DFT results

Task: estimate the WC result for Ga2O3 [Ia-3] (remark: doubtful: it includes the strain energy of another functional's geometry).
Answer: formation energy from the elements -1.88 eV per atom
In experiments on Ga2O3 (C2/m), the formation enthalpy is -2.237 eV/atom.

Task: estimate the DFT (PBEsol) result for AgPtCuAl [Pmmm, orthorhombic].
Answer: transverse wave speed c<sub>T</sub> in a polycrystalline solid 2.084 km s⁻¹ and Debye temperature (elastic) 288.8 K

Q: What does DFT-LDA give for Hf4RhAu [P4/mmm]?
A: The formation energy from the elements is -0.55 eV per atom.

Q: What does r2SCAN meta-GGA give for ordered W<sub>1.5</sub>Mo<sub>1.5</sub>Rh [P-4m2, tetragonal]?
A: The formation energy from the elements is 0.14 eV per atom.

Q: What does sX-LDA give for ZnIn4Sb4S [R3m]?
A: The calculated energy gap is 0.00 eV.

Q: What does optB88-vdW give for CsCaP [P4/nmm, tetragonal]?
A: The elastic stiffness c13 is 17.71 GPa, the elastic stiffness c33 is 40.25 GPa, the elastic stiffness c44 is 8.69 GPa, the Poisson's ratio (Hill) is 0.281, the longitudinal sound velocity v<sub>l</sub> (polycrystalline) is 3.680 km s⁻¹ and the transverse wave speed c<sub>T</sub> in a polycrystalline solid is 2.030 km s⁻¹.

Task: estimate the PET-OMAD-S (machine-learned potential) result for RbKLiRhH<sub>6</sub> [P3m1, trigonal].
Answer: formation energy from the elements -0.43 eV per atom

Q: What does HSE06 hybrid DFT give for Rh<sub>2</sub>PtCuAl<sub>4</sub> [R-3m, rhombohedral]?
A: The calculated energy gap is 0.00 eV.

Q: What does HSE06 hybrid DFT give for Heusler Co2FeSn [Fm-3m]?
A: The lowest optical phonon frequency at Γ (imaginary shown as negative) is 152.9 1/cm.

Q: What does HSE06 hybrid DFT give for BaSr<sub>2</sub>La<sub>3</sub>N<sub>3</sub>O<sub>3</sub> [Cm, monoclinic] (remark: doubtful: it includes the strain energy of another functional's geometry)?
A: The mixing energy relative to BaLaNO and SrLaNO in the R3m structure is 3.864 meV atom⁻¹.

Q: What does r2SCAN meta-GGA give for MgZn<sub>6</sub>In [P-6m2, hexagonal]?
A: The electronic density of states near the Fermi level (within about 0.2 eV) is 0.312 states/eV per atom.

Q: What does DFT-LDA give for HfTaCu [P4/nmm, tetragonal]?
A: The electronic density of states near the Fermi level (within about 0.2 eV) is 1.263 states/eV per atom.

Q: What does r2SCAN+rVV10+SOC give for Zr<sub>2</sub>WTa<sub>3</sub> [R-3m, rhombohedral]?
A: The cell volume per atom is 19.6 Å³/atom.

Q: What does r2SCAN meta-GGA give for NaTlSe<sub>2</sub> [R-3m, rhombohedral]?
A: The formation energy from the elements is -0.66 eV per atom.

Q: What does MS-B86bl give for Ba<sub>2</sub>PbF<sub>6</sub> [Immm, orthorhombic] ((010) plane strained biaxially by -0.8%)?
A: The cell volume per atom is 19.5 Å³/atom.

Q: What does AM05+SOC give for CrRh4 [I4/m] (+1% uniaxial strain along [100])?
A: The calculated energy gap is 0.00 eV.